DFT results

crystal & theory & remark & single-path hopping rate in the most favorable direction at 25 °C [s⁻¹] & single-path hopping rate in the most favorable direction at 100 °C [s⁻¹] & single-path hopping rate in the most favorable direction at 250 °C [s⁻¹] & single-path hopping rate in the most favorable direction at 400 °C [s⁻¹] \\
\hline
a single W adatom on Pt(111) under 1.5% of biaxial compression & transition-state theory on r²SCAN+rVV10 & not checked against measurements; the program warned about an electronic state & 8.1e+07 & 7.3e+08 & 8.8e+09 & 3.5e+10 \\
one Pt adatom on monolayer WS$_{2}$ stretched biaxially by 1.5% & transition-state theory on rev-vdW-DF2 with r²SCAN+rVV10's prefactor & the same calculation in r2SCAN+rVV10 missed its lab check on barriers & 980 & 90000 & 1.6e+07 & 2.7e+08 \\